Calculated properties

Hf2TaS4Se2 (P3m1) by DFT-HSE06 → electronic density of states near the Fermi level (within about 0.4 eV) 0.227 states/eV per atom
CrPt7 (Fm-3m) by DFT-HSE06 (remark: doubtful) → heat of formation -0.19 eV per atom
Mg3CdO4 (Pmn21), calcium at the magnesium position (Ca_Mg) (site 2 of 2), 1/12 substitution by r²SCAN-L → theoretical max. energy gap near E_F 2.400 eV, theoretical HOMO-LUMO gap 2.400 eV
Sc6PtCu5 (Cmmm), (010) slab, film thickness 20.5 Å by DFT-r2SCAN → electronic density of states near the Fermi level (within about 0.2 eV) 0.704 states/eV per atom
La2Ag3GaAl4 (P-4m2), neutral missing lanthanum atom (v_La), pure-element reservoirs, 30-atom supercell by DFT-HSE06 (remark: doubtful: it includes the strain energy of another functional's geometry) → defect formation energy 4.46 eV
Cs2TlAs (P21/m), (010) slab, film thickness 9.9 Å by DFT-PBEsol → E_vac − E_VBM 2.45 eV
W2SnS4Se2 (Cm), atomically thin sheet, 2L by HSE06@PBE → theoretical band gap E_g 0.89 eV
Ti3Co2Ga3 (P-62m), (10-10) surface, 11.4 Å film by PET-OMat-S (machine-learned potential) → surface energy γ 2.05 J/m2